Simulation summary

α-NaFeO2-type potassium bismuth sulfide, (112̄0) slab, 10.2 Å thick film; RPBE (remark: doubtful: it includes the strain energy of another functional's geometry); γ_surf: 0.34 J/m^2
titanium(II) sulfide (TiS) in P6̄m2; LDA (remark: doubtful); density of states within about 0.2 eV of the Fermi energy: 0.193 states/eV per atom
InB₂N₃ in P6₃/mcm; PBEsol; calculated largest spacing between adjacent energy levels near the Fermi level: 2.247 eV; calculated HOMO-LUMO gap: 2.247 eV
GaInO₃ in R3̄, (0001) slab, 19.1 Å thick film; HSE06@PBE; VBM depth below vacuum: 7.48 eV
NbSiC₂ in P6₃mc, (101̄0) slab, 8.3 Å thick film; LDA; γ_surf: 1.85 J/m^2
LiCrPBr in P3m1, (11-20) surface, 7.0 Å film; PBEsol; γ_surf: 0.65 J/m^2
tin monophosphide (SnP) in I4mm, (110) slab, 13.5 Å thick film; PBEsol; average nearest-neighbor distance: 2.620 Å; height difference between the highest and lowest nuclei in the film: 10.87 Å; shortest interatomic distance: 2.608 Å
LaRbO₂ in R3̄m, (112̄0) slab, 5.6 Å thick film; AM05; E_vac − E_CBM: 0.36 eV
TaNbN in P3m1; PBEsol; frequency of the lowest Γ-point optical mode (negative values denote imaginary frequencies): 137.1 cm⁻¹
La₃Cs₃Si₂I₄ in Cc, substitutional Hf impurity at the La site (site 1 of 3), substituted fraction x = 1/6; PBEsol (remark: doubtful: it includes the strain energy of another functional's geometry); substitutional energy: 2.12 eV
ZrHf₂C₃ in P3̄m1, (101̄0) slab, 11.3 Å thick film; optB88-vdW (remark: doubtful: it includes the strain energy of another functional's geometry); γ_surf: 4.27 J/m^2
CuNiCo in P3m1; PBE; calculated band-gap energy: 0.00 eV